Compound & Method & D [MHz] & A_iso(¹³C, C1) [MHz] & Dipolar hf parameter b (¹³C, C1) [MHz] \\
\hline
negatively charged NV center with a back germanium atom in cubic SiC strained by (0%, +1%, −1%) & VASP (PBE) & 1565 & 50.3 & 22.7 \\